DFT results

| Crystal | Symmetry | System | Method | Surface energy [J/m²] |
|---|---|---|---|---|
| orthorhombic zinc gallium aluminum oxide (ZnGaAlO4) | Imma | (1 1 0) surface, top layer half a plane of Zn, then 2 O | r2SCAN | 1.50 |
| Eu2Rh5B4 | Fmmm | (001) surface, ending in half a plane of Rh over Eu | r2SCAN | 2.22 |
| orthorhombic AsBaKO4 | Pnma | (1 0 0) surface, top layer Ba (out of BaO), then O (out of BaO), K, O, 2 O, As, As, 2 O, O, K, BaO, BaO and K | r2SCAN | 0.67 |
| monoclinic Nb2O3 (diniobium trioxide) | C2/c | (1 0 0) surface, top layer O, then Nb | r2SCAN | 1.36 |
| tetragonal ordered Hg0.2Cd0.8O | I4/m | (1 1 0) surface, top layer half a plane of HgO, then CdO | r2SCAN | 1.01 |
| tetragonal AuMg2PtSc2Zn2 | P-4m2 | (1 1 2) surface, top layer AuMg2PtSc2Zn2, then AuMg2PtSc2Zn2 | r2SCAN | 1.18 |
| tetragonal CoCu2S4Si | I-42m | (1 0 1) surface, top layer half a plane of Co, then S | r2SCAN | 0.72 |
| tetragonal LaCuOS (lanthanum copper oxysulfide) | P4/nmm | (1 0 1) surface, top layer La, then CuO | r2SCAN | 0.83 |
| orthorhombic SnS (stannous sulfide) | Cmc21 | (1 3 0) surface, top layer S, then Sn | r²SCAN+rVV10 | 0.53 |
| Rb2PdC2 | P-3m1 | (11-20) surface, ending in Rb2PdC2 over Rb2PdC2 | r2SCAN | 0.36 |
| Sc4Ir3Zn | R-3m | (10-11) surface, ending in half a plane of Zn over Sc | r2SCAN | 1.73 |
| monoclinic strontium iron fluoride (SrFeF5) | P21/c | (0 1 0) surface, top layer half a plane of F, then F | r²SCAN+U | 0.43 |